First-principles data

* Sr3Fe2O5Br2 (I4/mmm): r²SCAN+U+rVV10 shifted to the HSE06 gap onset of direct absorption at 1 per μm 3.87 eV, computed onset above band gap 0.20 eV, onset of direct absorption at 10 per μm 4.02 eV, direct absorption at 589 nm 0.00 per μm, efficiency of an ideal solar cell 0.5 μm thick by direct absorption 0.2 %